Calculated properties

Q: What does r2SCAN+SOC give for the (100) GaB2P3 surface (Imm2) (10.1 Å thick film) (remark: doubtful: it includes the strain energy of another functional's geometry)?
A: The surface energy γ is 1.2 J m⁻².

Q: What does r2SCAN+SOC give for the (10-10) Mg2ScPd2 surface (P-3m1) (11.7 Å thick film)?
A: The vacuum work function is 3.8 eV.

Q: What does GGA-PBEsol give for La2Zn4SnGe3 (C222)?
A: The density of states within about 0.4 eV of the Fermi energy is 0.414 states/eV per atom.

Q: What does rVV10 give for a neutral Ta interstitial in TaCl4 (C2/m) (40-atom cell)?
A: The net μ_spin per cell is 1 μ_B and the maximum local spin moment is 0.162 μ_B.

Q: What does r2SCAN+SOC give for Sc4TiIr5 (P4/mmm) (remark: doubtful: it includes the strain energy of another functional's geometry)?
A: The ΔH_f is -1.1 eV per atom.

Q: What does PET-OMAD-S (machine-learned potential) give for Ca5Ag (P4/mmm)?
A: The elastic stiffness coefficient c44 is 15.21 GPa, the Poisson's ratio (Hill) is 0.279, the longitudinal acoustic velocity (polycrystalline average) is 3.857 km s⁻¹, the v_t (polycrystal) is 2.136 km s⁻¹ and the θ_D from the mean sound velocity is 216.7 K.

Q: What does r²SCAN give for the (11-20) NiAgBi2 surface (P-3m1) (12.9 Å thick film)?
A: The vacuum work function is 4.4 eV.

Q: What does GGA-PBEsol give for the V_Ti^0 defect in Cu4TiTe4 (I-42m) (cell size N_atoms = 36)?
A: The net μ_spin per cell is 0.003 μ_B and the maximum local spin moment is 0.000 μ_B.

Task: estimate the r2SCAN+D3(BJ)+SOC result for Sr3Mg2Au4Ga2 (P-3m1).
Answer: density of states within about 0.4 eV of the Fermi energy 0.485 states/eV per atom

Task: estimate the optPBE-vdW result for a sheet of TaSnSSe3 (Pm) (4 layers).
Answer: density of states within about 0.2 eV of the Fermi energy 0.386 states/eV per atom

Q: What does GGA-PBEsol give for a (100)-oriented slab of Zr2PdH2 (thickness: approx. 8 Å)?
A: The density of states within about 0.2 eV of the Fermi energy is 0.830 states/eV per atom.

Task: estimate the r2SCAN+rVV10 result for the (100) cobalt monosilicide surface (Pnma) (7.9 Å thick film).
Answer: surface energy γ 3.1 J m⁻²

Q: What does vdW-DF-C09 give for MoWO6 (P-1) (remark: doubtful: it includes the strain energy of another functional's geometry)?
A: The ΔH_mix relative to MoO3 (P21/m) and WO3 (P21/m) is 2.784 meV atom⁻¹.

Q: What does GAM give for cobalt distannide (I4/mcm)?
A: The density of states within about 0.2 eV of the Fermi energy is 0.516 states/eV per atom.

Task: estimate the GGA-PBEsol result for RaBiO2I (Cmcm).
Answer: average volume per atom 26 A^3/atom

Q: What does rev-vdW-DF2 give for the (100) CaPt2GaSi surface (P4/nmm) (8.3 Å thick film)?
A: The density of states within about 0.2 eV of the Fermi energy is 0.512 states/eV per atom.

Task: estimate the HSE06 result for Ca4GeTe3Se2 (P1).
Answer: ΔH_mix relative to Ca4GeSe5 (I4) and Ca4GeTe5 (I4) 21.19 meV atom⁻¹

Q: What does r²SCAN give for the (11-20) RuCoNi2 surface (R-3m) (6.3 Å thick film) (remark: doubtful: it includes the strain energy of another functional's geometry)?
A: The surface energy γ is 2.4 J m⁻².

Task: estimate the PBEsol+DMFT result for Nb3Mo3CoAl (R3).
Answer: largest paramagnetic-state d-shell local moment at long times 0.603 μ_B and maximum equal-time d-shell moment 1.776 μ_B

Q: What does HSE06 give for the Sr_i^0 defect in Sr3PbTe4 (P4/mmm) (cell size N_atoms = 32)?
A: The theoretical width of the largest electronic gap close to E_F is 1.119 eV and the theoretical energy separation between the highest filled and lowest empty states is 1.119 eV.

Task: estimate the rev-vdW-DF2 result for LiH3O2 (C2/m).
Answer: theoretical band gap 4.8 eV

Task: estimate the r2SCAN+D3(BJ) result for Ga7P6As (R3).
Answer: theoretical width of the largest electronic gap close to E_F 1.848 eV and theoretical energy separation between the highest filled and lowest empty states 1.848 eV

Task: estimate the r²SCAN result for Sc3Pd2Ni (P4/mmm).
Answer: density of states within about 0.4 eV of the Fermi energy 0.641 states/eV per atom

Q: What does SCC-DFTB (tight binding) give for the (11-20) surface of 4H-Ag (P63/mmc) (5.7 Å film)?
A: The surface energy γ is 1.2 J m⁻².
In the lab, Ag (Fm-3m) shows a mean surface energy of 1.14 J/m² (crystal-vapor).

Task: estimate the GGA-PBEsol result for the Y_i^0 defect in BaYB12 (Fm-3m) (56-site supercell, all Δμ = 0 relative to the elemental phases).
Answer: E_form 3.6 eV

Task: estimate the r²SCAN result for Ag4Au5Cu (P2/m) (remark: doubtful: the cell and its end members may not have kept one structure).
Answer: ΔH_mix relative to Ag9Cu (P2/m) and Au9Cu (P2/m) -75.55 meV atom⁻¹

Q: What does r²SCAN give for Ta2MoCN2 (Pm)?
A: The density of states within about 0.4 eV of the Fermi energy is 0.184 states/eV per atom.

Q: What does HSE06 give for Fe substituting for Pt (site 2 of 2) in Hf2Pt2Se3Te5 (P1) (1 in 4) (remark: doubtful: it includes the strain energy of another functional's geometry)?
A: The energy of substitution is 1.3 eV.

Q: What does GGA-PBEsol give for YAu4Sn (P4/mmm) (remark: without LO-TO splitting)?
A: The highest optical phonon frequency at Γ is 178 cm^-1.

Q: What does SevenNet-0 (machine-learned potential) give for Sn5PbO8 (P2/m) (remark: doubtful: it relaxed to a cell whose proportions differ from the given one's by over 8%)?
A: The v_t (polycrystal) is 1.855 km s⁻¹ and the θ_D from the mean sound velocity is 240.7 K.

Task: estimate the HSEsol result for the (110) surface of Hf2Pt2InSb (I-42d) (4.5 Å film).
Answer: theoretical band gap 0.3 eV

Q: What does GGA-PBEsol give for the (110) surface of MgZrNi2Bi2 (I-42d) (4.4 Å film)?
A: The IP is 4.0 eV.